r2SCAN+rVV10 predicts that rock-salt MgO(100) on a tetragonal Ba$_{2}$ZrO$_{4}$(001) substrate has a work of separation of 0.810 J/m2, a shortest interatomic distance across the interface of 2.15 Å and an interfacial dipole shift of 1.67 eV.

HSE06 + SOC gives the InAs/AlAs heterojunction, coherently strained to (001)-oriented In$_{0.482}$Al$_{0.518}$As a conduction-band offset (AlAs minus InAs) of 0.791 eV, a valence-band offset (InAs minus AlAs) of 0.557 eV, a calculated energy gap of InAs of 0.317 eV and a calculated energy gap of AlAs of 1.67 eV.

r2SCAN with hybrid band edges predicts that the a-LaO$_{0.91}$N$_{0.39}$–4H-SiC interface (remark: a learned potential made the glass) has a hole barrier height of 0.0880 eV.

r²SCAN predicts that Mg2HfInB4 (P-6m2) has a crystal density of 6.27 g/cc, a cohesion energy of 5.08 eV atom⁻¹ and a DOS at the Fermi level of 0.105 per eV per atom.

r2SCAN+rVV10 gives hexagonal WSe$_{2}$(0001) on a rhombohedral Ba$_{3}$As$_{2}$O$_{8}$(0001) substrate a work of separation of 0.323 J/m2, a shortest interatomic distance across the interface of 3.59 Å and an interfacial dipole shift of 0.315 eV.

r2SCAN+rVV10 with HSE06 band edges gives Fd-3m Si(111) on P63/m Si3N4(0001) a valence-band offset (Si minus Si$_{3}$N$_{4}$) of 1.72 eV and a conduction-band offset (Si minus Si$_{3}$N$_{4}$) of -2.95 eV. Experimentally, the interface of Si with Si3N4 (amorphous) has a valence band offset of 1.95 eV (in size, film, (001) face, face is that of the Si substrate) and a conduction band offset of 2.1 eV (Si3N4's edge is the higher, film, tunnelling barrier from n+ poly-Si gate).

r2SCAN+rVV10 predicts that bilayer CdCl(OH) (remark: this method failed a lab check: normal stiffness) has an out-of-plane interlayer stiffness of 47.8 GPa/nm.

r2SCAN+rVV10 gives cubic CrN(100) on a tetragonal Pb$_{2}$ZrTiO$_{6}$(110) [perovskite (100)] substrate a work of separation of 2.86 J/m2, a shortest interatomic distance across the interface of 2.06 Å and an interfacial dipole shift of 0.962 eV.

r2SCAN+rVV10 predicts that the 1L-WS$_{2}$/Tl(0001) interface has an ideal work of separation (unrelaxed) of 0.439 J/m2, a monolayer–substrate separation of 3.16 Å, a contact work function of 3.53 eV and a vacuum level shift on adding the 2D layer of 0.611 eV.

r2SCAN+rVV10 with HSE06 band edges predicts that Fm-3m MgO(100) on P63/mmc MoTe2(0001) has a valence-band offset (MgO minus MoTe$_{2}$) of -1.24 eV and a conduction-band offset (MgO minus MoTe$_{2}$) of 4.24 eV.

r2SCAN+rVV10 gives hexagonal MoSe$_{2}$(0001) on a tetragonal BaWO$_{4}$(101) substrate, fit 2 a work of separation of 0.291 J/m2, a shortest interatomic distance across the interface of 3.12 Å and an interfacial dipole shift of 0.331 eV.

r²SCAN predicts that AlTi on amorphous HfO2 (remark: a learned potential made the glass; this method failed a lab check: effective work function on HfO₂) has an effective workfunction Φ$_{eff}$ of 3.60 eV.

r²SCAN gives Al$_{2}$Co$_{7}$Fe$_{11}$ (P4/mmm) a largest site-resolved magnetic moment of 3.04 Bohr magnetons and an energy by which FM order is favored over the best competing order of 6 meV per magnetic atom.

HSE06 + SOC gives the Ge/Al$_{0.4375}$Ga$_{0.5625}$As$_{0.5}$P$_{0.5}$ heterojunction, coherently strained to (110)-oriented GaAs a valence-band offset (Ge minus Al$_{0.4375}$Ga$_{0.5625}$As$_{0.5}$P$_{0.5}$) of 1.03 eV, a calculated energy gap of Ge of 0.711 eV and a calculated energy gap of Al$_{0.4375}$Ga$_{0.5625}$As$_{0.5}$P$_{0.5}$ of 1.98 eV.

r2SCAN+rVV10 with HSE06 band edges predicts that orthorhombic Pd$_{3}$S(001)/cubic BeS(110) (remark: this method failed a lab check: a barrier's change between two metals on one substrate) has an n-type SBH of 1.86 eV and a p-type SBH of 2.22 eV.

r2SCAN+rVV10 gives Fm-3m NaCl(100) on Pnma AlO2H(100) a work of separation of 0.293 J/m2, a shortest interatomic distance across the interface of 2.10 Å and an interfacial dipole shift of 0.00411 eV.

r2SCAN+rVV10 with HSE06 band edges gives CrB-type NiB(110)/monoclinic HfO$_{2}$(111) (remark: this method failed a lab check: a barrier's change between two metals on one substrate) an n-type SBH of 1.79 eV and a p-type SBH of 3.87 eV.

r²SCAN predicts that CuNa$_{3}$O$_{12}$Ta$_{4}$ (Pm) has a heat of formation of -2.72 eV atom⁻¹.

r2SCAN with HSE06 band edges gives HfSi2 on GaP(001) (remark: this method failed a lab check: a barrier's change between two contacts on one III–V crystal; this method failed a lab check: a barrier's change between two nitrides or other such compounds on Si or Ge) an n-type SBH of 1.20 eV and a p-type SBH of 1.04 eV.

r2SCAN+rVV10 with HSE06 band edges predicts that cubic ZrN(100)/pyrochlore Gd$_{2}$Ti$_{2}$O$_{7}$(100) (remark: this method failed a lab check: a barrier's change between two metals on one substrate; 4f levels left out) has an n-type SBH of 0.415 eV and a p-type SBH of 4.08 eV.

r2SCAN+rVV10 gives P63/mmc TaS2(0001) on Cmcm ZrSi2(010), fit 4 a shortest interatomic distance across the interface of 2.52 Å.

r²SCAN gives orthorhombic CaHfO$_{3}$ (Pnma) a crystal density of 6.98 g/cc, a decomposition energy ΔE$_{d}$ (compound minus competing phases) of -38 meV atom⁻¹ and a cohesion energy of 7.05 eV atom⁻¹.

r2SCAN+rVV10 with HSE06 band edges predicts that the monoclinic AlWO$_{4}$(20$\bar{1}$)/tetragonal AlInP$_{2}$(100) [zincblende (110)] heterointerface has a valence-band offset (AlWO$_{4}$ minus AlInP$_{2}$) of -0.705 eV and a conduction-band offset (AlWO$_{4}$ minus AlInP$_{2}$) of -0.562 eV.

r2SCAN+rVV10 predicts that Fm-3m Au(111) on P-3m1 SrMg2Sb2(0001) (remark: this method failed a lab check: work of separation) has a work of separation of 1.37 J/m2.

r2SCAN+rVV10 gives trigonal Co$_{2}$AlSi$_{2}$(11$\bar{2}$0) on a cubic CaO(100) substrate a shortest interatomic distance across the interface of 1.83 Å and an interfacial dipole shift of 2.36 eV.

r2SCAN+rVV10 with HSE06 band edges gives the cubic ZnSe(100)/chalcopyrite CuBS$_{2}$(110) heterointerface a valence-band offset (ZnSe minus CuBS$_{2}$) of 0.814 eV and a conduction-band offset (ZnSe minus CuBS$_{2}$) of 0.420 eV.

r2SCAN+rVV10 predicts that L21 Co$_{2}$FeAl(111) on a hexagonal BN(0001) substrate has a shortest interatomic distance across the interface of 2.19 Å and an interfacial dipole shift of 1.01 eV.

r2SCAN+rVV10 with HSE06 band edges gives F-43m CdS(111)A on R-3 ZnGeO3(0001) a valence-band offset (CdS minus ZnGeO$_{3}$) of 1.52 eV and a conduction-band offset (CdS minus ZnGeO$_{3}$) of -0.831 eV.

r2SCAN+rVV10 predicts that TaN(10$\bar{1}$0) (P$\bar{6}$m2) on a fcc Al(111) substrate has a work of separation of 1.75 J/m2, a shortest interatomic distance across the interface of 1.90 Å and a work function of TaN minus that of Al of 1.37 eV.

r2SCAN+rVV10 with HSE06 band edges predicts that the cubic Li$_{2}$AgSb(110)/trigonal ZrS$_{2}$(0001) heterointerface has a valence-band offset (Li$_{2}$AgSb minus ZrS$_{2}$) of 1.83 eV and a conduction-band offset (Li$_{2}$AgSb minus ZrS$_{2}$) of 0.821 eV.

r2SCAN+rVV10 predicts that Pm-3m SrMnO3(100) on Pnnm FeP2(101) has a work of separation of 2.78 J/m2, a shortest interatomic distance across the interface of 1.63 Å and an interfacial dipole shift of 1.00 eV.

r2SCAN+rVV10 with HSE06 band edges gives F-43m ZnSe(110) on Pm-3m BaSnO3(110) a valence-band offset (ZnSe minus BaSnO$_{3}$) of 2.74 eV and a conduction-band offset (ZnSe minus BaSnO$_{3}$) of 2.49 eV.